Crystal & Symmetry & Functional & Result \\
\hline
AgTaTeO6 & P-31c & HSE06 & calculated band gap 2.3 eV \\
Sc2Ni2Si & C2/c & r2SCAN & d_NN(Ni–Si) 2.34 Å; d_NN(Sc–Ni) 2.67 Å \\
Mg2AlO2(BO3) & Pbam & r2SCAN & ΔE_f -3.0 eV per atom \\
BaSeF & C2/m & r2SCAN+rVV10 & V_zz(F) -0.53 ×10²¹ V/m²; asymmetry parameter of the electric field gradient at F 0.03 \\
C14H18Co2N2O14 & P-1 & r2SCAN+U+rVV10 shifted to the HSE06 gap & optical absorption edge at 1 μm⁻¹ (direct transitions only) 3.89 eV; calculated energy difference ΔE (absorption onset minus band gap) 0.01 eV; optical absorption edge at 10 μm⁻¹ (direct transitions only) 4.16 eV; direct absorption coefficient at 589 nm 0.00 per μm; limiting efficiency of a 0.5-micrometre-thick solar cell based on the direct absorption spectrum 0.1 % \\
C10H14AgNO6S & P2_1 & r2SCAN+rVV10 & DOS effective mass m_d* of the conduction band 9.3 mₑ; effective DOS N_c (T = 300 K) 7.1e+20 cm⁻³; gap to the next-higher conduction band 0.00 eV; hole mass 1.9 mₑ; m_h* (DOS) 4.2 mₑ; N_v at room temperature 2.1e+20 cm⁻³ \\
RbBeVSe3 & Cmcm & r2SCAN & electron effective mass 1.50 mₑ \\
YScNiRu & P4mm & r2SCAN & L* 73; a* (CIELAB colour) 4; CIELAB b* (+ yellow, − blue) 4; CIELAB chroma C* 6 \\
Tl2Cu2NiF6 & C2/m & r2SCAN+U & largest sphere-integrated spin magnetic moment 1.74 μB \\
LaYCu2Ge2 & P-3m1 & r2SCAN & d_NN(Cu–Ge) 2.45 Å; d_NN(Y–Cu) 3.03 Å; d_NN(La–Ge) 3.21 Å \\
NpPuO5 & C2/c & r2SCAN & d_NN(Np–O) 1.86 Å; d_NN(Pu–O) 1.97 Å \\
BaCuTe2 & I-4m2 & r2SCAN+rVV10 & calculated band gap including spin-orbit coupling 0.00 eV \\
CaRh2Zn3 & P6/mmm & r2SCAN & intensity reflection coefficient at 450 nm 46 %; intensity reflection coefficient at 550 nm 54 %; intensity reflection coefficient at 633 nm 59 %; intensity reflection coefficient at 650 nm 60 % \\
MgCoF4 & I-42m & r2SCAN+U & mean Bader charge on magnesium atoms 1.81 e; mean Bader charge on cobalt atoms 1.56 e; mean Bader charge on fluorine atoms -0.84 e \\
Nb3MoS6 & P6_322 & r2SCAN & d_NN(Mo–S) 2.44 Å; d_NN(Nb–S) 2.48 Å \\
Y4HfPd15 & P4/mmm & r2SCAN & interband ε_2 at 0.5 eV 16; interband ε_2 at 0.75 eV 5.0; interband ε_2 at 1 eV 6.7; interband ε_2 at 1.25 eV 6.9; interband ε_2 at 1.5 eV 6.1; interband ε_2 at 2 eV 19 \\
La3Ir3Si7 & Amm2 & r2SCAN & Re(ε) at 633 nm -2.4; imaginary relative permittivity (2nk) at 633 nm 17 \\
Sc2Fe3Ge & P6_3/mmc & r2SCAN & interband ε_2 at 3 eV 14; interband ε_2 at 5 eV 10 \\
C13H19N3O2 & P2_1 & r2SCAN+rVV10 shifted to the HSE06 gap & static index of refraction (electronic only) 1.64; high-frequency dielectric constant 2.67; n at 589 nm 1.66; birefringence in the long-wavelength limit 0.103; birefringence at a wavelength of 589 nm 0.118; Abbe number V_d 43 \\
CuMnSn2Te5 & Cmc2_1 & r2SCAN+rVV10 & V_zz(Cu) -0.72 ×10²¹ V/m²; asymmetry parameter of the electric field gradient at Cu 0.36; absolute value of eQV_zz/h at the copper nucleus 3.83 MHz; highest zero-field quadrupole resonance frequency of the Cu nuclei 1.95 MHz; V_zz(Mn) 1.58 ×10²¹ V/m²; asymmetry parameter of the electric field gradient at Mn 0.16 \\
Ca6N3Br2Cl & P-3m1 & r2SCAN & formation energy relative to the convex hull 1 meV atom⁻¹; cohesive energy per atom 4.27 eV per atom; calculated density 3.33 g/cm^3 \\
Sc2Co3Ru & P63/mmc & r2SCAN & Co–Co nearest-neighbor distance 2.37 Å; d_NN(Co–Ru) 2.55 Å; d_NN(Sc–Ru) 2.85 Å \\
C16H30Cl4N4O2U & P-1 & r2SCAN+rVV10 & atomic volume 10 A^3/atom \\
Ca2PtScO6 & P2_1/c & r2SCAN & platinum 5d occupation number per atom 7.3; occupied Pt 5d band center relative to the Fermi level -4.52 eV; scandium 3d occupation number per atom 1.3; occupied Sc 3d band center relative to the Fermi level -3.22 eV; oxygen 2p occupation number per atom 5.1; occupied O 2p band center relative to the Fermi level -2.78 eV \\
Y2Rh3PtGa4 & P-4m2 & r2SCAN & gallium 4s occupation number per atom 1.1; occupied Ga 4s band center relative to the Fermi level -7.17 eV; gallium 4p occupation number per atom 2.2; occupied Ga 4p band center relative to the Fermi level -3.35 eV \\
VWMn2 & P4/mmm & r2SCAN & ΔE_f 0.0 eV per atom \\
C6H10Cl6O2 & P2_1/c & r2SCAN+rVV10 & hole effective mass along the a axis 10 mₑ; hole eff. mass (b direction) 35 mₑ \\
ZnGeAsP & R3m & r2SCAN & ħω_p 0.50 eV; rms electron group velocity at E_F 2.60 ×10⁵ m/s; ρλ 579 ×10⁻¹⁶ Ω m²; ħω_p,min 0.39 eV; largest intraband plasma frequency 0.54 eV; electrical resistivity times electron mean free path (ρ·λ) for transport along the best axis 498 ×10⁻¹⁶ Ω m² \\
Mg3TcN4 & Pmn2_1 & r2SCAN & μ_0M_s 0.11 T; spin polarization ratio at the Fermi level 100 % \\
Ra5HO4 & C2/m & r2SCAN & interband ε_2 at 0.5 eV 5.2; interband ε_2 at 0.75 eV 3.4; interband ε_2 at 1 eV 1.7; interband ε_2 at 1.25 eV 1.0; interband ε_2 at 1.5 eV 0.58; interband ε_2 at 2 eV 0.16 \\
Sr4N2F5 & Immm & r2SCAN & ħω_p 1.12 eV; rms electron group velocity at E_F 2.40 ×10⁵ m/s; ρλ 98.0 ×10⁻¹⁶ Ω m²; ħω_p,min 0.12 eV; largest intraband plasma frequency 1.94 eV; electrical resistivity times electron mean free path (ρ·λ) for transport along the best axis 33.2 ×10⁻¹⁶ Ω m² \\
Sr3TeSe2 & P-3m1 & r2SCAN+rVV10 & modulus of rigidity 28.0 GPa; elastic modulus 69.0 GPa; Poisson's ratio (μ) 0.23; calculated density 4.67 g/cm^3; bulk modulus B 42.9 GPa; universal anisotropic index 0.74 \\